{"formula": "triclinic C8H11N3O4Zn", "sg": "P-1", "xc": "r2SCAN+rVV10 shifted to the HSE06 gap", "refractive index at long wavelengths": 1.68, "electronic permittivity": 2.82, "refractive index at 589 nm": 1.71, "birefringence at long wavelengths": 0.252, "birefringence at 589 nm": 0.276, "Abbe number": 29}
{"formula": "monoclinic RbTlZnBr4", "sg": "P2_1/m", "xc": "r2SCAN shifted to the HSE06 gap+SOC", "refractive index at long wavelengths": 1.90, "electronic permittivity": 3.60, "refractive index at 589 nm": 1.95, "birefringence at long wavelengths": 0.047, "birefringence at 589 nm": 0.054, "Abbe number": 23}
{"formula": "monoclinic AgVF5", "sg": "C2/c", "xc": "r2SCAN+U shifted to the HSE06 gap", "refractive index at long wavelengths": 1.71, "electronic permittivity": 2.92, "refractive index at 589 nm": 1.78, "birefringence at long wavelengths": 0.271, "birefringence at 589 nm": 0.349, "onset of direct absorption at 1 per μm [eV]": 2.84}
{"formula": "Li2MgNpS4", "sg": "P2/m", "xc": "r2SCAN shifted to the HSE06 gap", "refractive index at long wavelengths": 2.34, "electronic permittivity": 5.48, "refractive index at 589 nm": 2.49, "birefringence at long wavelengths": 0.144, "birefringence at 589 nm": 0.182, "onset of direct absorption at 1 per μm [eV]": 2.70}